First-principles data

With r2SCAN, we obtain for TaCu$_3$Se$_2$S$_2$ (Cmm2) an index of refraction for a-polarized light of 2.512, an index of refraction for b-polarized light of 2.485 and a n$_c$ of 2.484.

With HSE06, we obtain for Ba2MgSe3 (Pnma) an ε$_{inf}$ of 4.95, a refractive index n of 2.22, a linear birefringence of 0.009, a reflectance R (hν < E$_g$) of 0.144 and an electronic polarizability α$_e$ of 24.9 Å³ per formula unit.

Calculations on Gd$_2$BaO$_4$ (Fd$\bar{3}$m) (temp. 600 K) with r2SCAN yield a phonon frequency below which 50% of the heat is carried for a grain size of 100 nm of 51 cm-1 and a phonon frequency below which 90% of the heat is carried for a grain size of 100 nm of 134 cm-1.

With r2SCAN, we obtain for potassium metatitanate (Cmcm) a formation energy of -2.65 eV per atom. As measured, it has a formation enthalpy of -1610 kJ/mol, or -2.781 eV/atom.

Calculations on conduction-band electrons in SnAg$_3$Y$_3$S$_8$ (R$\bar{3}$m) with HSE06 + SOC yield a thermoelectric power at 300 K and a carrier density of 1e+18 cm⁻³ of -414 μV/K, a thermoelectric power at 300 K and a carrier density of 1e+19 cm⁻³ of -224 μV/K and a thermoelectric power at 300 K and a carrier density of 1e+20 cm⁻³ of -88 μV/K.

With r2SCAN+U, we obtain for CoRb$_2$F$_4$ (I4/mmm) (temp. 300 K) a κ$_{lat}$ (a axis) of 2.7 W/m·K, a κ$_L$ along b of 2.7 W/m·K and a LTC along the c-axis of 1.7 W/m·K.

Calculations on PtMgO$_3$ (R3c) with r2SCAN (remark: signs depend on the cell's orientation) yield a r$_{33}$^el of -0.55 pm/V, a r$_{22}$^el of 1.25 pm/V, a r$_{51}$^el of 0.88 pm/V and a r$_{13}$^el of 0.96 pm/V.

With r2SCAN+rVV10, we obtain for BaSrMgTe3 (Pnma) (at 300 K) a size of cubic forces relative to harmonic forces in per cent for classical thermal motion of 21, a 4ph percentage of the scattering rate of heat-carrying modes of 12 and a coherence contribution to lattice thermal conductivity in percent of 15.